Computed values

Q: What does r²SCAN give for Y2La4Ge3Se3 (P-1)?
A: The density of states within about 0.4 eV of the Fermi level is 0.321 states/eV per atom and the energy relative to the C2/m order is 0.249 meV/atom.

Q: What does r2SCAN+D3(BJ) give for Zr2V2SSe7 (P3m1)?
A: The density of states within about 0.4 eV of the Fermi level is 0.296 states/eV per atom, the spin polarisation near the Fermi level is 37.01 % and the largest spin moment on one atom is 1.313 μB.